Computed values

We ran r2SCAN+rVV10 on Cs2Mg2Po3 (C2/m) and found that its electron band mass is 0.20 m₀.

When stannite Ag2CdSnSe4 is calculated with r2SCAN+rVV10, the electron band mass is 0.05 m₀.

When LaPS4 (I4_1/acd) is calculated with r2SCAN+rVV10, the electron band mass is 3.50 m₀.

We ran r2SCAN+U on Ra2FeWO6 (I4/mmm) and found that its electron band mass is 1.30 m₀.

We ran DFT-r2SCAN on Na2MnSe2S (C2/m) and found that its electron band mass is 2.00 m₀.

We ran r2SCAN+rVV10 on Ta2VSe2S4 (Cm) and found that its electron band mass is 4.50 m₀.

When TlZnScF6 (Imma) is calculated with DFT-r2SCAN, the electron band mass is 1.70 m₀.

We ran DFT-r2SCAN on HfZr2N4 (Cmcm) and found that its electron band mass is 0.43 m₀.

We ran r2SCAN+U on CaInUCl6 (P-31c) and found that its electron band mass is 2.90 m₀.

When Mg5PaN5 (C2/m) is calculated with DFT-r2SCAN, the electron band mass is 0.26 m₀.

When Tl3Bi2NpSe6 (C2/m) is calculated with r2SCAN+rVV10, the electron band mass is 0.25 m₀.

When NaBi(SO4)2 (P21/m) is calculated with DFT-r2SCAN, the electron band mass is 1.40 m₀.

We ran DFT-r2SCAN on BiCmO3 (C2/m) and found that its electron band mass is 0.51 m₀.

When Rb3ZrSe3 (C2/m) is calculated with r2SCAN+rVV10, the electron band mass is 0.50 m₀.

When LiGd2OsO6 (P2_1/c) is calculated with DFT-r2SCAN, the electron band mass is 13.00 m₀.

When Sr6Bi2O11 (P1) is calculated with DFT-r2SCAN, the electron band mass is 0.68 m₀.